Computed values

Formula, Symmetry, System, Functional, c44 [GPa], Poisson's ratio (Voigt–Reuss–Hill average), Longitudinal sound velocity vl (polycrystalline) [km/s], Polycrystalline transverse sound velocity [km/s], Elastic Debye temperature θD [K]
Pd2RuV, No. 123, same cell size and shape as VRuCo2, PET-OMat-S (machine-learned potential), 302.8, 0.321, 7.903, 4.060, 594.5